DFT results

Compound & Space group & Case & Theory & Remark & Result \\
\hline
Y3GaS6 & Cmc21 & (110) surface, ending in S over Y, from the bulk band edges & DFT-HSE06 & - & electron affinity (EA) 3.24 eV \\
Cu2Al2Te3S & C2 & N on Te's site, site 4c at 0.25 0.72 0.76 & DD-RSH-CAM & - & (1-/0) CTL above the VBM 0.06 eV; (1-/0) CTL below the CBM 2.41 eV \\
(011) Y$_{4}$RhPd$_{3}$ surface & Pmm2 & half a plane of Y termination above Pd, Pd, Y and Y & DFT-r2SCAN & - & electron work function 3.60 eV \\
NaLaGa4S8 & Fddd & La on Na's site, in the growth that favours it most & r2SCAN with HSE06 band edges & further charges may be stable & formation energy E$_{f}$ of the defect with charge +2 for a Fermi level at the top of the valence band -3.53 eV \\